DFT results

Ti_V (site 2 of 2) in Mo8 V3 (space group C2/m) (substituted fraction x = 1/9) was studied in HSE, where its density of states within about 0.4 eV of the Fermi level equals 0.449 states/eV per atom.
Within GGA-PBEsol, Al3 As2 B1 Sb2 (space group Cmm2) is found to have a density of states within about 0.4 eV of the Fermi level of 0.062 states/eV per atom.
ScPd6Sb (space group P4/mmm) was studied in rMS-RPBEl, where its density of states within about 0.4 eV of the Fermi level equals 0.430 states/eV per atom.
Zr_Mo in Mo1 N1 Ta1 (space group P4/nmm) (substituted fraction x = 1/8) was studied in WC, where its density of states within about 0.4 eV of the Fermi level equals 0.340 states/eV per atom.
Within GGA-PBEsol, Se_Pb⁰ in La5 Pb3 Se1 (space group P6₃/mcm) (36-atom simulation cell) is found to have a density of states within about 0.4 eV of the Fermi level of 0.803 states/eV per atom.
Within HSE03, Pt_Fe in jacobsite (manganese ferrite) (substituted fraction x = 1/8) is found to have a density of states within about 0.4 eV of the Fermi level of 0.032 states/eV per atom, a spin polarisation near the Fermi level of -100 %, a net spin moment of the cell of 54 μB and a largest spin moment on one atom of 4.316 μB.
Within r²SCAN, Al_Sn in paolovite (Pd₂Sn) (substituted fraction x = 1/8) is found to have a density of states within about 0.4 eV of the Fermi level of 0.314 states/eV per atom.
Au1 Si1 Y1 (space group P-6m2) was studied in rev-vdW-DF2, where its density of states within about 0.4 eV of the Fermi level equals 0.551 states/eV per atom.
Within GGA-PBEsol, Geᵢ⁰ in Ge1 Si4 Sn1 (space group P-3m1) (36-atom simulation cell) is found to have a density of states within about 0.4 eV of the Fermi level of 0.158 states/eV per atom.
Within r²SCAN, Ta5NbS8 (space group Pm) is found to have a density of states within about 0.4 eV of the Fermi level of 0.377 states/eV per atom and an energy of mixing from Nb3S4 and Ta3S4 in the P63/m structure of -2.439 meV/atom.
Within HSE, Cu4 Ga6 Y1 (space group P-6m2) is found to have a density of states within about 0.4 eV of the Fermi level of 0.278 states/eV per atom.
Within r²SCAN, C1 Sb2 Ti6 (space group P-62m) is found to have a density of states within about 0.4 eV of the Fermi level of 0.841 states/eV per atom.